DFT (PBEsol) run on YSF (yttrium sulfide fluoride) (P63mc, No. 186) finished: E_form = -3.0 eV atom⁻¹
PET-OMat-S (machine-learned potential) run on Sc3CoPd2Ag3Zn3 (Imm2, No. 44) finished: E_form = -0.4 eV atom⁻¹